First-principles data

| formula | symmetry | theory | result | measured |
|---|---|---|---|---|
| rutile-type O<sub>2</sub>Zr | P4<sub>2</sub>/mnm, No. 136 | r2SCAN+U | heat of formation -3.78 eV/atom | O2Zr (phase not stated): formation enthalpy -1097 kJ/mol, or -3.79 eV/atom (298 K) |
| AsSb | R-3m, No. 166 | r2SCAN+D4 | heat of formation 0.01 eV/atom | - |
| orthorhombic GaLaCa₂S₅ | No. 62 | DFT-r2SCAN | ρ<sub>calc</sub> 3.58 g/cc; decomposition energy (negative if stable) 76 meV per atom; E<sub>coh</sub> per atom 4.82 eV/atom | - |
| Mn3O4F2 | P42/mnm | r2SCAN+U | maximum local moment m<sub>max</sub> 3.48 μ_B; saturation magnetization 1.36 T; spin polarization ratio at the Fermi energy (absolute value) 100 %; energy of the lowest non-ferromagnetic order relative to the ferromagnetic state 50.4 meV per magnetic atom | - |
| thortveitite-type Ge<sub>2</sub>O<sub>7</sub>Sc<sub>2</sub> | C2/m, No. 12 | DFT-r2SCAN | V/N 12.5 Å³/atom | - |
| SiTa | P2<sub>1</sub>3, No. 198 | DFT-r2SCAN | ρ<sub>calc</sub> 11.00 g/cc; decomposition energy (negative if stable) 118 meV per atom; E<sub>coh</sub> per atom 6.77 eV/atom; N(E<sub>F</sub>) 0.30 per eV per atom | - |
| GeMg<sub>4</sub>Ni<sub>2</sub>O<sub>8</sub> | I4/mmm, No. 139 | r2SCAN+U | net magnetization 0.00 μB/atom | - |
| FeNb<sub>2</sub> | Pmmm, No. 47 | DFT-r2SCAN | calculated energy gap 0.00 eV | - |